DFT results

Ru₃Ni₇ in C2/m, No. 12 by GGA-PBEsol => electronic DOS in a window of about ±0.2 eV centered on the Fermi energy 1.696 states/eV per atom, electron spin polarization in an energy window around E_F -2.60 %, maximum local spin moment 0.313 μ_B
Mn₂Ni₄SiGe in P4/mmm, No. 123 by optB88-vdW => electronic DOS in a window of about ±0.2 eV centered on the Fermi energy 0.739 states/eV per atom, electron spin polarization in an energy window around E_F -31.70 %, maximum local spin moment 3.174 μ_B
Li₂RhGa in F-43m, No. 216, +2.4% biaxial strain in the (001) plane by N12 => electronic DOS in a window of about ±0.2 eV centered on the Fermi energy 0.342 states/eV per atom, average v_F 7.465 10⁵ m/s, half-trace of the in-plane stress tensor (compression negative) 2.418 GPa
Mg₆Ni₂Ag in P-3m1, No. 164, on the lattice of Mg6Ir2Ag by r²SCAN => electronic DOS in a window of about ±0.2 eV centered on the Fermi energy 0.444 states/eV per atom
Ni₂Cu₂InSb in P-6m2, No. 187 by SOGGA => electronic DOS in a window of about ±0.2 eV centered on the Fermi energy 0.244 states/eV per atom
TiNb₃CN₃ in P3m1, No. 156 by GGA-PBEsol => electronic DOS in a window of about ±0.2 eV centered on the Fermi energy 0.427 states/eV per atom
TaSbRh6 in P4/mmm by HSE => electronic DOS in a window of about ±0.2 eV centered on the Fermi energy 0.395 states/eV per atom
TiMnRh₂ in P4/mmm, No. 123 by GGA-PBEsol (remark: not the ground state) => electronic DOS in a window of about ±0.2 eV centered on the Fermi energy 0.791 states/eV per atom, average v_F 3.454 10⁵ m/s, electron spin polarization in an energy window around E_F 8.18 %, maximum local spin moment 3.415 μ_B, magnetocrystalline anisotropy K per atom (K > 0 for an easy axis) 0.008 meV per atom, magnetocrystalline anisotropy energy density (positive for an easy axis) 0.088 MJ/m³
Sc₄AgGa₂In in R-3m, No. 166 by v2-sregTM => electronic DOS in a window of about ±0.2 eV centered on the Fermi energy 0.789 states/eV per atom
ScPt₂Cd in P4/mmm, No. 123 by WC => electronic DOS in a window of about ±0.2 eV centered on the Fermi energy 0.288 states/eV per atom, average v_F 7.561 10⁵ m/s
Ag₂HgPbS₂Te₂ in C2, No. 5, -1% uniaxial strain along [010] by r²SCAN => electronic DOS in a window of about ±0.2 eV centered on the Fermi energy 0.161 states/eV per atom, E(ε) − E(0) 0.177 meV per atom, stress along the uniaxial loading direction (positive for tension) -0.178 GPa
NiGaSe₂ in P-4m2, No. 115, at 3 GPa by GGA-PBEsol => electronic DOS in a window of about ±0.2 eV centered on the Fermi energy 0.611 states/eV per atom, average v_F 3.240 10⁵ m/s
SnCd₄Se₄Te in R3m, No. 160, +2.4% biaxial strain in the (0001) plane, other dimensions held by BEEF-vdW => electronic DOS in a window of about ±0.2 eV centered on the Fermi energy 0.141 states/eV per atom
Zr₂Al₃Ni in R-3m, No. 166, on the lattice of Zr2Fe3Ni by GGA-PBEsol => electronic DOS in a window of about ±0.2 eV centered on the Fermi energy 0.898 states/eV per atom
TaNb₂CN₂ in P3m1, No. 156 by MS2 => electronic DOS in a window of about ±0.2 eV centered on the Fermi energy 0.405 states/eV per atom
Co₂ZrSi₂ in I4/mmm, No. 139, -2% uniaxial strain along [100] by HSE12s => electronic DOS in a window of about ±0.2 eV centered on the Fermi energy 0.279 states/eV per atom